[HSE06 ΔSCF on r2SCAN geometries] rutile O2Sn, Cd(Sn) center, charge -2, atom: Sn with 6 O at 1.99 to 2.09 Å, 3.2 Å from the defect (remark: such values missed their lab check, which had only other elements): core-level Sn 3d binding-energy shift (relative to the perfect crystal) = -1.04 eV